| Crystal | Symmetry | Case | Functional | Result |
|---|---|---|---|---|
| Al2AsP | P3m1 | - | r2SCAN meta-GGA | elastic constant C33 173.2 GPa; elastic constant C44 38.21 GPa; Poisson's ratio (Hill average) 0.262; Vickers hardness (empirical estimate) 7.069 GPa; longitudinal speed of sound in a polycrystal 6.888 km/s; transverse speed of sound in a polycrystal 3.912 km/s |
| In2GaAlN4 | Pm | +1.8% shear strain between [001] and [010] | HSE06@PBE | calculated smallest direct gap 1.826 eV |